Relaxed structures from a DFT study of Si on P's site at the Ga core of the 30° Shockley partial in GaP (F-43m)

They can include metastable forms and reference structures, such as a clean host or a free molecule. Learned potentials proposed many of the starting structures, and made any amorphous part.

The defect in the dipole's cell (Ga288P287Si, net moment 1 μB), relaxed in r2SCAN:
576
Lattice="20.6184 -18.908 0.9328 19.5518 18.908 -0.8187 0 0 15.4207" pbc="T T T"
P 12.015 9.041 -0.343
Ga 27.62 9.831 -0.274
P 16.534 5.894 -0.173
Ga 25.439 6.675 -0.192
P 18.738 9.034 -0.156
P 25.41 9.031 -0.198
Ga 14.261 9.82 -0.224
P 14.285 12.182 -0.203
P 21.07 2.742 -0.061
Ga 16.599 3.539 -0.107
Ga 23.286 3.53 -0.085
P 23.222 5.888 -0.14
Ga 18.765 6.675 -0.141
Ga 20.965 9.816 -0.15
P 20.967 12.176 -0.119
Ga 16.523 12.974 -0.13
Ga 23.187 12.96 -0.145
P 23.21 15.319 -0.074
P 16.584 15.336 -0.049
Ga 18.825 16.135 -0.022
P 12.472 -0.442 0.141
Ga 14.627 0.397 0.055
Ga 21.182 0.384 0.053
Ga 25.834 -2.752 0.237
Ga 12.493 -2.808 0.278
P 28.158 -6.688 0.391
P 30.415 -3.484 0.389
Ga 10.315 -6.057 0.451
Ga 30.394 -5.856 0.482
P 10.346 -3.743 0.456
P 8.069 -6.736 0.571
Ga 5.861 -2.789 0.687
Ga 32.687 -2.726 0.794
P 5.907 -0.412 0.822
Ga 3.757 0.423 0.926
P 39.638 -0.405 1.055
Ga 37.426 0.39 1.111
Si 32.893 -0.389 1.164
P 4.058 2.772 1.153
Ga 6.327 3.541 1.218
P 6.384 5.902 1.319
Ga 33.194 3.606 1.43
P 33.204 5.959 1.473
Ga 8.638 6.658 1.501
P 9.214 -0.601 1.615
P 10.986 2.696 1.626
P 30.956 2.928 1.636
Ga 28.758 6.733 1.614
P 28.743 9.079 1.633
Ga 10.894 9.854 1.56
Ga 13.214 3.53 1.734
P 13.162 5.89 1.66
P 26.558 5.906 1.729
Ga 15.402 6.675 1.74
P 15.386 9.036 1.717
Ga 24.299 9.813 1.738
P 17.724 2.746 1.844
P 24.404 2.747 1.847
Ga 26.608 3.546 1.781
P 19.884 5.888 1.795
Ga 22.107 6.672 1.787
P 22.078 9.03 1.774
Ga 17.621 9.822 1.769
P 17.635 12.183 1.799
P 24.293 12.17 1.765
Ga 19.864 12.97 1.819
Ga 24.537 0.388 1.949
Ga 19.948 3.531 1.854
P 19.915 15.331 1.897
Ga 22.141 16.13 1.881
P 15.651 -0.4 2.035
P 22.325 -0.404 1.981
P 28.883 -0.382 1.964
Ga 11.305 0.374 1.995
Ga 17.862 0.391 1.995
Ga 30.955 0.629 1.958
P 18.011 -16.142 2.114
Ga 20.231 -15.346 2.085
P 20.235 -3.543 2.11
Ga 15.778 -2.758 2.134
Ga 22.459 -2.761 2.114
P 20.297 -12.982 2.162
Ga 15.869 -12.176 2.218
Ga 22.527 -12.198 2.174
P 15.869 -9.821 2.244
P 22.55 -9.835 2.203
Ga 24.786 -9.054 2.247
Ga 18.09 -9.041 2.202
P 18.068 -6.683 2.188
P 24.779 -6.69 2.223
Ga 20.292 -5.902 2.173
P 13.572 -3.56 2.222
P 26.98 -3.535 2.206
Ga 29.222 -2.722 2.245
Ga 13.612 -5.919 2.263
Ga 27.016 -5.9 2.292
Ga 9.189 -2.889 2.307
P 29.278 -9.87 2.393
Ga 11.419 -9.071 2.37
P 11.404 -6.722 2.398
P 31.534 -6.677 2.443
Ga 6.955 -5.959 2.511
P 6.973 -3.608 2.561
Ga 7.214 0.391 2.629
Ga 33.792 -5.927 2.657
P 33.838 -3.578 2.717
Ga 36.091 -2.775 2.821
P 2.732 -0.408 2.858
Ga 0.532 0.402 2.912
P 36.337 -0.414 3.035
Ga 34.136 0.383 3.059
P 7.499 2.709 3.133
P 34.265 2.768 3.325
Ga 32.101 6.727 3.42
Ga 9.779 3.443 3.478
P 9.774 5.832 3.461
P 29.857 6.03 3.548
P 12.016 9.038 3.514
Ga 29.86 3.71 3.557
Ga 12.013 6.66 3.563
Ga 14.261 9.818 3.637
Ga 27.631 9.837 3.578
P 14.351 2.741 3.705
P 27.71 2.773 3.714
P 16.529 5.887 3.684
P 23.228 5.892 3.713
Ga 18.761 6.672 3.716
Ga 25.444 6.685 3.661
P 18.74 9.032 3.698
P 25.416 9.042 3.656
Ga 20.968 9.819 3.706
P 14.283 12.18 3.663
P 20.979 12.181 3.735
Ga 16.52 12.97 3.731
Ga 23.203 12.97 3.709
P 21.074 2.744 3.791
Ga 16.589 3.528 3.752
Ga 23.287 3.533 3.769
P 16.574 15.332 3.814
P 23.256 15.335 3.777
Ga 18.812 16.13 3.838
P 19.004 -0.403 3.914
P 25.594 -0.407 3.924
Ga 14.475 0.391 3.933
Ga 21.21 0.387 3.898
Ga 27.774 0.402 3.87
P 21.333 -16.138 4.007
Ga 23.57 -15.342 4.02
Ga 19.115 -2.76 4.029
P 12.231 -0.417 4.04
Ga 16.914 -15.339 4.06
P 16.967 -12.975 4.13
P 23.641 -12.981 4.105
Ga 19.187 -12.191 4.098
P 19.201 -9.829 4.127
Ga 21.428 -9.048 4.127
P 21.411 -6.687 4.11
Ga 16.954 -5.905 4.117
Ga 23.643 -5.909 4.135
P 16.901 -3.548 4.058
P 23.588 -3.55 4.066
Ga 12.44 -2.771 4.137
Ga 25.819 -2.761 4.099
Ga 25.883 -12.202 4.169
P 25.915 -9.835 4.188
Ga 14.76 -9.048 4.183
P 14.738 -6.694 4.175
P 28.171 -6.672 4.245
P 30.439 -3.456 4.245
P 12.546 -9.839 4.266
Ga 28.159 -9.05 4.294
Ga 10.259 -5.899 4.314
Ga 30.415 -5.847 4.334
P 10.221 -3.508 4.326
P 8.06 -6.717 4.426
Ga 5.934 -2.789 4.536
Ga 32.73 -2.746 4.637
P 6.188 -0.422 4.631
Ga 3.941 0.396 4.747
P 39.586 -0.409 4.931
Ga 30.971 0.633 4.906
P 33.031 -0.402 5.014
Ga 37.385 0.397 4.989
P 4.09 2.759 4.998
Ga 6.347 3.531 5.058
P 6.395 5.898 5.163
Ga 33.204 3.621 5.264
P 33.205 5.966 5.332
Ga 8.644 6.661 5.349
P 30.987 2.898 5.429
Ga 10.896 9.858 5.414
P 10.944 2.672 5.506
P 13.151 5.873 5.52
Ga 28.749 6.746 5.497
P 28.74 9.088 5.498
Ga 13.194 3.505 5.6
Ga 26.593 3.555 5.632
P 19.886 5.887 5.649
P 26.551 5.913 5.587
Ga 15.395 6.663 5.597
Ga 22.109 6.67 5.641
P 15.386 9.025 5.573
P 22.078 9.028 5.629
Ga 17.621 9.815 5.623
Ga 24.297 9.809 5.594
P 24.288 12.164 5.626
P 17.73 2.745 5.696
P 24.392 2.748 5.706
Ga 19.952 3.53 5.709
P 17.64 12.176 5.652
Ga 19.87 12.968 5.67
P 19.925 15.329 5.742
Ga 22.151 16.135 5.721
P 15.672 -0.405 5.832
P 29.022 -0.359 5.765
Ga 17.877 0.39 5.816
Ga 24.493 0.388 5.835
Ga 20.226 -15.342 5.944
P 22.294 -0.408 5.854
P 18.002 -16.141 5.974
P 20.293 -12.98 6.018
Ga 22.523 -12.191 6.031
P 18.065 -6.684 6.048
Ga 20.288 -5.904 6.032
P 13.575 -3.565 6.044
P 20.23 -3.546 5.972
Ga 15.78 -2.763 5.974
Ga 22.452 -2.764 5.974
Ga 11.177 0.364 6.045
Ga 15.871 -12.176 6.073
P 15.868 -9.82 6.104
P 22.55 -9.829 6.058
Ga 18.089 -9.042 6.06
Ga 24.787 -9.048 6.104
P 24.784 -6.684 6.078
Ga 13.616 -5.923 6.103
Ga 27.024 -5.892 6.147
P 26.992 -3.524 6.059
Ga 29.236 -2.707 6.101
P 29.282 -9.867 6.246
Ga 11.418 -9.075 6.193
P 11.406 -6.727 6.19
P 31.532 -6.67 6.302
Ga 6.949 -5.97 6.379
Ga 9.157 -2.886 6.376
Ga 33.783 -5.908 6.509
P 6.95 -3.623 6.455
P 33.823 -3.54 6.596
P 2.77 -0.402 6.649
Ga 36.085 -2.765 6.681
Ga 0.566 0.403 6.719
Ga 7.084 0.409 6.683
P 36.243 -0.397 6.9
Ga 34.024 0.429 7.017
P 7.462 2.738 7.01
P 9.157 -0.595 7.062
P 34.232 2.791 7.185
Ga 9.757 3.464 7.347
P 9.767 5.847 7.318
Ga 32.089 6.734 7.279
Ga 29.882 3.602 7.403
P 29.871 5.958 7.389
Ga 12.011 6.665 7.418
P 12.016 9.043 7.368
Ga 27.619 9.833 7.439
P 16.536 5.891 7.538
Ga 25.436 6.676 7.524
P 25.409 9.033 7.514
Ga 14.261 9.823 7.485
P 14.286 12.189 7.505
P 14.374 2.74 7.558
P 27.702 2.776 7.556
Ga 16.6 3.537 7.604
Ga 23.283 3.531 7.631
P 23.221 5.889 7.572
Ga 18.766 6.674 7.57
P 18.741 9.032 7.555
Ga 20.967 9.815 7.561
P 20.969 12.174 7.592
Ga 16.528 12.972 7.579
Ga 23.189 12.959 7.566
P 23.212 15.319 7.636
P 25.653 -0.397 7.748
Ga 27.857 0.425 7.668
P 21.069 2.741 7.651
P 16.59 15.333 7.657
Ga 18.832 16.133 7.685
P 18.964 -0.401 7.779
Ga 14.629 0.396 7.766
Ga 21.178 0.384 7.766
P 21.344 -16.139 7.852
Ga 16.905 -15.345 7.919
Ga 23.581 -15.343 7.863
P 16.884 -3.543 7.916
P 23.595 -3.545 7.918
Ga 19.101 -2.758 7.886
P 12.473 -0.442 7.852
P 16.96 -12.981 7.987
P 23.645 -12.983 7.951
Ga 19.183 -12.195 7.955
Ga 25.889 -12.21 8.018
P 19.201 -9.832 7.983
P 25.917 -9.841 8.041
Ga 14.748 -9.046 8.04
Ga 21.429 -9.049 7.983
P 14.722 -6.688 8.033
P 21.415 -6.688 7.965
Ga 16.942 -5.903 7.974
Ga 23.647 -5.906 7.99
Ga 12.493 -2.808 7.988
Ga 25.826 -2.752 7.951
P 12.525 -9.819 8.122
Ga 28.16 -9.053 8.148
P 28.168 -6.674 8.102
P 30.426 -3.456 8.108
Ga 10.315 -6.057 8.161
Ga 30.409 -5.843 8.194
P 10.346 -3.743 8.166
P 8.068 -6.735 8.282
Ga 5.863 -2.79 8.398
Ga 32.699 -2.703 8.524
P 5.91 -0.412 8.532
Ga 3.763 0.424 8.635
P 39.636 -0.405 8.756
Ga 37.427 0.395 8.808
P 32.856 -0.354 8.911
P 4.061 2.773 8.863
Ga 6.33 3.542 8.928
P 6.385 5.904 9.029
Ga 33.167 3.609 9.148
P 33.199 5.958 9.185
Ga 8.64 6.661 9.211
P 9.216 -0.602 9.326
P 10.986 2.696 9.336
P 30.955 2.887 9.326
Ga 28.757 6.731 9.329
P 28.742 9.077 9.344
Ga 10.895 9.857 9.271
Ga 13.214 3.529 9.445
P 13.163 5.89 9.37
P 26.558 5.903 9.441
Ga 15.402 6.674 9.449
P 15.388 9.035 9.423
Ga 26.613 3.542 9.505
P 19.884 5.888 9.507
Ga 22.107 6.672 9.5
P 22.079 9.03 9.486
Ga 17.622 9.821 9.479
Ga 24.299 9.813 9.45
P 17.636 12.183 9.509
P 24.294 12.17 9.477
Ga 19.866 12.97 9.529
P 28.888 -0.395 9.619
P 17.725 2.745 9.556
P 24.405 2.746 9.561
Ga 19.948 3.53 9.568
P 19.917 15.331 9.606
Ga 22.142 16.13 9.591
P 15.651 -0.4 9.747
P 22.322 -0.405 9.695
Ga 11.306 0.374 9.706
Ga 17.863 0.391 9.708
Ga 24.533 0.387 9.668
P 18.01 -16.143 9.823
Ga 20.233 -15.346 9.793
P 20.233 -3.545 9.821
Ga 15.778 -2.758 9.845
Ga 22.457 -2.762 9.826
P 20.295 -12.984 9.872
Ga 15.865 -12.18 9.929
Ga 22.526 -12.199 9.884
P 22.549 -9.836 9.913
Ga 18.088 -9.044 9.913
P 18.066 -6.685 9.898
P 24.778 -6.692 9.933
Ga 20.29 -5.903 9.884
P 13.572 -3.56 9.933
P 26.973 -3.54 9.916
P 15.867 -9.824 9.954
Ga 24.785 -9.055 9.957
Ga 13.612 -5.919 9.973
Ga 27.015 -5.902 10.004
Ga 9.19 -2.889 10.018
Ga 29.207 -2.718 9.962
Ga 30.943 0.628 9.956
P 29.28 -9.867 10.104
Ga 11.417 -9.07 10.081
P 11.403 -6.721 10.109
P 31.534 -6.671 10.155
Ga 6.955 -5.958 10.223
P 6.974 -3.607 10.273
Ga 7.215 0.391 10.341
Ga 33.788 -5.914 10.356
P 33.84 -3.552 10.432
Ga 36.105 -2.777 10.528
P 2.733 -0.408 10.564
Ga 0.534 0.403 10.615
P 36.342 -0.417 10.722
Ga 34.147 0.361 10.797
P 7.5 2.709 10.844
P 34.251 2.755 11.026
Ga 32.097 6.73 11.132
Ga 9.779 3.444 11.188
P 9.774 5.832 11.17
P 12.015 9.038 11.223
Ga 29.891 3.694 11.272
P 29.86 6.019 11.254
Ga 12.013 6.661 11.272
Ga 14.26 9.819 11.338
Ga 27.631 9.836 11.29
P 14.351 2.741 11.415
P 27.732 2.755 11.421
P 16.528 5.887 11.394
P 23.23 5.891 11.425
Ga 18.761 6.673 11.426
Ga 25.446 6.683 11.374
P 18.74 9.033 11.409
P 25.416 9.041 11.367
Ga 20.968 9.82 11.416
P 14.281 12.182 11.359
P 20.978 12.182 11.446
Ga 16.519 12.972 11.439
Ga 23.202 12.971 11.42
P 21.077 2.744 11.504
Ga 16.588 3.529 11.462
Ga 23.29 3.531 11.482
P 16.572 15.333 11.527
P 23.255 15.336 11.488
Ga 18.811 16.13 11.546
P 19.006 -0.402 11.628
P 25.612 -0.407 11.631
Ga 14.475 0.391 11.644
Ga 21.213 0.387 11.613
Ga 27.811 0.371 11.57
P 21.334 -16.138 11.715
Ga 23.571 -15.341 11.729
Ga 19.116 -2.759 11.74
Ga 16.906 -15.348 11.769
P 16.962 -12.982 11.84
P 23.641 -12.981 11.814
Ga 19.184 -12.195 11.808
P 19.199 -9.832 11.837
Ga 21.427 -9.049 11.837
P 21.41 -6.689 11.82
Ga 16.954 -5.905 11.827
Ga 23.642 -5.91 11.846
P 23.587 -3.551 11.775
P 16.902 -3.547 11.769
Ga 12.44 -2.771 11.848
Ga 25.817 -2.76 11.811
P 12.231 -0.417 11.751
Ga 25.883 -12.201 11.879
P 25.916 -9.834 11.898
Ga 14.76 -9.048 11.893
P 14.738 -6.694 11.885
P 12.545 -9.837 11.975
Ga 28.16 -9.049 12.005
P 28.172 -6.67 11.956
Ga 10.259 -5.899 12.025
Ga 30.415 -5.837 12.047
P 10.221 -3.508 12.037
P 30.444 -3.447 11.954
P 8.06 -6.718 12.137
Ga 5.933 -2.789 12.247
P 6.185 -0.422 12.342
Ga 32.743 -2.735 12.371
Ga 31.03 0.616 12.446
Ga 3.936 0.396 12.457
P 39.589 -0.409 12.629
P 33.09 -0.413 12.738
Ga 37.392 0.397 12.698
P 4.088 2.759 12.708
Ga 6.345 3.53 12.769
P 6.393 5.896 12.873
Ga 33.197 3.621 12.979
P 33.208 5.968 13.036
P 31.002 2.867 13.146
Ga 8.643 6.659 13.059
Ga 10.893 9.856 13.123
P 10.943 2.672 13.216
P 13.15 5.873 13.23
Ga 28.755 6.74 13.203
P 28.742 9.084 13.207
Ga 13.193 3.506 13.31
Ga 26.61 3.544 13.333
P 26.557 5.906 13.296
Ga 15.393 6.666 13.305
P 15.383 9.029 13.279
P 22.077 9.028 13.34
Ga 17.619 9.817 13.333
Ga 24.297 9.809 13.304
P 24.288 12.165 13.336
P 17.73 2.746 13.406
P 24.403 2.746 13.417
Ga 19.952 3.531 13.419
P 19.886 5.888 13.36
Ga 22.109 6.671 13.351
P 17.636 12.179 13.363
Ga 19.866 12.97 13.381
Ga 22.147 16.136 13.432
P 15.672 -0.405 13.543
P 29.084 -0.347 13.47
Ga 17.877 0.391 13.527
Ga 24.515 0.387 13.544
P 19.921 15.332 13.454
P 22.309 -0.406 13.566
P 18.002 -16.139 13.681
Ga 20.225 -15.341 13.651
P 20.293 -12.979 13.728
Ga 22.523 -12.191 13.74
Ga 20.29 -5.903 13.743
P 20.232 -3.544 13.682
Ga 15.78 -2.762 13.684
Ga 22.456 -2.763 13.685
Ga 15.872 -12.174 13.783
P 15.87 -9.819 13.813
P 22.55 -9.829 13.768
Ga 18.091 -9.041 13.771
Ga 24.787 -9.049 13.814
P 18.066 -6.682 13.758
P 24.784 -6.684 13.787
Ga 13.617 -5.923 13.813
P 13.576 -3.565 13.755
P 26.996 -3.523 13.765
Ga 29.239 -2.694 13.812
Ga 11.175 0.365 13.755
Ga 11.419 -9.074 13.904
P 11.407 -6.727 13.9
Ga 27.024 -5.891 13.856
P 29.279 -9.87 13.956
P 31.529 -6.675 14.011
Ga 6.949 -5.971 14.089
Ga 9.156 -2.886 14.086
Ga 33.786 -5.924 14.213
P 6.949 -3.623 14.166
P 33.826 -3.577 14.306
Ga 36.076 -2.76 14.395
P 2.763 -0.401 14.358
Ga 0.557 0.402 14.43
Ga 7.081 0.409 14.394
P 36.282 -0.395 14.607
Ga 34.074 0.438 14.719
P 7.461 2.737 14.721
P 9.155 -0.595 14.772
P 34.258 2.807 14.88
P 9.765 5.845 15.028
Ga 32.095 6.734 14.986
Ga 9.755 3.464 15.058
Ga 29.897 3.604 15.095
P 29.877 5.96 15.099
Ga 12.009 6.665 15.128
P 14.374 2.741 15.268
P 27.717 2.777 15.267
Ga 27.897 0.425 15.362
P 18.967 -0.4 15.488
P 25.681 -0.395 15.462
P 21.339 -16.139 15.562
Ga 16.915 -15.329 15.629
Ga 23.577 -15.346 15.573
P 16.885 -3.542 15.626
P 23.601 -3.542 15.629
Ga 19.103 -2.757 15.596
P 16.97 -12.968 15.697
P 23.642 -12.985 15.661
Ga 19.19 -12.186 15.666
Ga 25.885 -12.214 15.728
P 19.206 -9.826 15.693
Ga 14.75 -9.044 15.749
Ga 21.432 -9.044 15.694
P 14.724 -6.687 15.743
P 21.418 -6.684 15.675
Ga 16.943 -5.901 15.684
Ga 23.65 -5.903 15.7
P 12.527 -9.819 15.832
P 25.912 -9.846 15.751
Ga 28.153 -9.062 15.859
